rev-vdW-DF2 predicts that CH3 on CH3-precovered Mo(110) (precoverage 7.1 nm⁻²) (surface cell area 1.12 nm²) has a nearest surface Mo distance from adsorbate C of 2.34 Å, a nearest surface Mo distance from adsorbate H of 2.10 Å and a longest carbon-hydrogen bond length in the adsorbate of 1.13 Å.